Computed values

Compound & Case & Method & Remark & Result \\
\hline
hydroxylated α-quartz SiO₂(0001) with 9.7 geminal silanols per nm² & etch step (*O)2SiF2 + HF(g) + H2O(g) → (*O)SiF3 + *OH + H2O(g) (HF breaking the Si-O back bond, with H2O as the proton's relay), 1.44 nm² slab cell & ωB97M-V//r2SCAN+rVV10 with a CCSD(T) cluster correction & r2SCAN+rVV10 missed its lab check on barriers; a higher saddle may lie on the way; a lower path may exist; the saddle covers only a later part of the step & relative energy of the transition state, with the separated reactants as zero 0.16 eV \\
amorphous SiOCN with 11% H (modelled as Si40O40N18C10H14) & reaction Si-O + CH3OH → Si-OCH3 + H-O of one molecule with one Si-O bond, at one 1.64 Å bond picked as typical, with the attacked Si bonded to 2 O and 2 C, and the leaving O to 2 Si at an angle of 120° to the bond & PBE0-D3(BJ) on r2SCAN+rVV10 geometries & barely checked against measurements; the glass is a bond-switching model; other bonds change too; probably about 0.2 eV too low, to judge by coupled cluster on molecules; the attacked bond doesn't fully break & saddle-point energy (isolated molecule + pristine glass taken as zero) 1.99 eV; reaction barrier measured from the molecule's most stable state beside the bond 2.72 eV \\
a-SiBCN containing 8 at.% H (Si₂₈B₂₄N₅₄C₈H₁₀ cell) & reaction Si-N + CH3OH → Si-OCH3 + H-N of one molecule with one Si-N bond, a single typical 1.75 Å bond between the attacked Si (bound to 4 N) and the leaving N (bound to 3 Si, angles to the bond 99° and 125°) & r2SCAN on r2SCAN+rVV10 geometries & barely checked against measurements; the glass is a bond-switching model; other bonds change too; this glass's gap and easiest reactions may be those of defects; probably about 0.2 eV too low, to judge by coupled cluster on molecules; the attacked bond doesn't fully break & saddle-point energy (isolated molecule + pristine glass taken as zero) 3.46 eV; reaction barrier measured from the molecule's most stable state beside the bond 4.00 eV \\
borophosphosilicate glass (BPSG) with 3 B and 2 P atoms per 14 Si atoms (Si₂₈B₆P₄O₇₅ cell) & reaction P=O + HCl → P(Cl)-OH of one molecule with one P=O bond, double bond of 1.45 Å with low transition-state and product energies, the attacked P in 4-fold O coordination, the double-bonded O in 1-fold P coordination & PBE0-D3(BJ) on r2SCAN+rVV10 geometries & barely checked against measurements; the glass is a bond-switching model; probably about 0.2 eV too low, to judge by coupled cluster on molecules & saddle-point energy (isolated molecule + pristine glass taken as zero) 0.61 eV; reaction barrier measured from the molecule's most stable state beside the bond 1.14 eV \\
non-crystalline GeSe₂ & reaction Se-Se + H2S → Se-SH + H-Se of one molecule with one Se-Se bond, at one typical 2.35 Å bond, attacked Se bonded to 1 Se and 1 Ge, leaving Se bonded to 1 Se and 1 Ge at 94° to the bond & r2SCAN on r2SCAN+rVV10 geometries & barely checked against measurements; a learned potential made the glass; probably about 0.2 eV too low, to judge by coupled cluster on molecules; the highest of 2 saddles; leaves out any barrier to the bond's final parting; a higher saddle may lie on the way & saddle-point energy (isolated molecule + pristine glass taken as zero) 1.53 eV; reaction barrier measured from the molecule's most stable state beside the bond 1.56 eV \\